Crystal; Symmetry; Case; Theory; Remark; Result
Bi3InSe6; R3m; n-type carriers; r²SCAN+SOC; The undoped crystal's own electrons and holes change the coefficient by 10 μV/K or more up to 10¹⁹ per cm³ at 600 K and up to 10¹⁹ at 900 K, and the second set's often at heavier doping and lower temperature too. Those values hang on the gap, and on giving electrons and holes the same relaxation time. r2SCAN usually makes a gap too narrow. HSE06 gives these bands a gap of 0.30 eV; "Seebeck coefficient at room temperature and a carrier concentration of 1e+18 cm⁻³ -291 μV/K; Seebeck coefficient at room temperature and a carrier concentration of 1e+19 cm⁻³ -130 μV/K; Seebeck coefficient at room temperature and a carrier concentration of 1e+20 cm⁻³ -24 μV/K"
Mo2O8Zr; P-3m1; hole carriers; HSE06+SOC; -; "Seebeck coefficient at room temperature and a carrier concentration of 1e+18 cm⁻³ 774 μV/K; Seebeck coefficient at room temperature and a carrier concentration of 1e+19 cm⁻³ 575 μV/K; Seebeck coefficient at room temperature and a carrier concentration of 1e+20 cm⁻³ 377 μV/K; Seebeck coefficient at room temperature and a carrier concentration of 1e+21 cm⁻³ 184 μV/K"
AsCa2MgP; Cmc21; n-type carriers; r²SCAN+SOC; -; "Seebeck coefficient at room temperature and a carrier concentration of 1e+18 cm⁻³ -420 μV/K; Seebeck coefficient at room temperature and a carrier concentration of 1e+19 cm⁻³ -228 μV/K; Seebeck coefficient at room temperature and a carrier concentration of 1e+20 cm⁻³ -77 μV/K; Seebeck coefficient at room temperature and a carrier concentration of 1e+21 cm⁻³ -40 μV/K"
Zn2SnF6; P-31m; holes; HSE06+SOC; -; "Seebeck coefficient at room temperature and a carrier concentration of 1e+18 cm⁻³ 564 μV/K; Seebeck coefficient at room temperature and a carrier concentration of 1e+19 cm⁻³ 367 μV/K; Seebeck coefficient at room temperature and a carrier concentration of 1e+20 cm⁻³ 181 μV/K; Seebeck coefficient at room temperature and a carrier concentration of 1e+21 cm⁻³ 58 μV/K"
ordered Mg0.5Hg0.5Te; P-4m2; n-type carriers; r²SCAN+SOC; -; "Seebeck coefficient at room temperature and a carrier concentration of 1e+18 cm⁻³ -209 μV/K; Seebeck coefficient at room temperature and a carrier concentration of 1e+19 cm⁻³ -71 μV/K; Seebeck coefficient at room temperature and a carrier concentration of 1e+20 cm⁻³ -46 μV/K"
O5SbV; C2/c; hole carriers; r²SCAN+SOC; -; "Seebeck coefficient at room temperature and a carrier concentration of 1e+18 cm⁻³ 711 μV/K; Seebeck coefficient at room temperature and a carrier concentration of 1e+19 cm⁻³ 513 μV/K; Seebeck coefficient at room temperature and a carrier concentration of 1e+20 cm⁻³ 319 μV/K; Seebeck coefficient at room temperature and a carrier concentration of 1e+21 cm⁻³ 148 μV/K"
PdS2; C2/m; electrons; r²SCAN+SOC; The undoped crystal's own electrons and holes change the coefficient by 10 μV/K or more up to 10¹⁹ per cm³ at 300 K, up to 10²⁰ at 600 K and up to 10²⁰ at 900 K, and the second set's often at heavier doping and lower temperature too. Those values hang on the gap, and on giving electrons and holes the same relaxation time. r2SCAN usually makes a gap too narrow. HSE06 gives these bands a gap of 0.84 eV; "Seebeck coefficient at room temperature and a carrier concentration of 1e+18 cm⁻³ -213 μV/K; Seebeck coefficient at room temperature and a carrier concentration of 1e+19 cm⁻³ -318 μV/K; Seebeck coefficient at room temperature and a carrier concentration of 1e+20 cm⁻³ -170 μV/K; Seebeck coefficient at room temperature and a carrier concentration of 1e+21 cm⁻³ -61 μV/K"
perovskite BiO3Sr; -; n-type carriers; HSE06+SOC; -; "Seebeck coefficient at room temperature and a carrier concentration of 1e+18 cm⁻³ -366 μV/K; Seebeck coefficient at room temperature and a carrier concentration of 1e+19 cm⁻³ -181 μV/K; Seebeck coefficient at room temperature and a carrier concentration of 1e+20 cm⁻³ -71 μV/K; Seebeck coefficient at room temperature and a carrier concentration of 1e+21 cm⁻³ -33 μV/K"